DFT results

When a (101)-oriented In4Sc5Zr surface (P4/mmm) (9.7 Å slab) is calculated with GGA-PBEsol, the DOS within ~0.2 eV of EF is 1.110 states/eV per atom. When a (100)-oriented AlAu2BaGa surface (P4/nmm) (9.2 Å slab) is calculated with GGA-PBEsol, the work function Φ is 3.57 eV. When Sn_Ge in GeTa (P213) (1 of 16 replaced) is calculated with MACE-MPA-0 (machine-learned potential), the substitution energy is 0.96 eV. When Vac_Sn[0] in CScSnZr (P-3m1) (calculated in a cell of 32 atoms) is calculated with r²SCAN, the DOS within ~0.4 eV of EF is 0.404 states/eV per atom. We ran GGA-PBEsol on In2Sc3Te6 (C2/m) and found that its DOS within ~0.4 eV of EF is 0.287 states/eV per atom. We ran r²SCAN on Ca2Co4Ga5Ge (Cm) (two solute atoms near each other) and found that its minimum distance between the two germanium atoms is 2.588 Å. When a neutral Zr-on-Sc antisite in Sc6ZrS8 (Fm-3m) (30-atom cell, from the pure elements) is calculated with PET-OMat-S (machine-learned potential), the ΔEf is 0.89 eV. When Ta_Hf in C5HfWZr3 (R3m) (1 of 4 replaced) is calculated with GGA-PBEsol (remark: doubtful: the cells may differ in a second way, such as a distortion that only some of them made, so their differences needn't come from the stated change), the DOS within ~0.4 eV of EF is 0.223 states/eV per atom.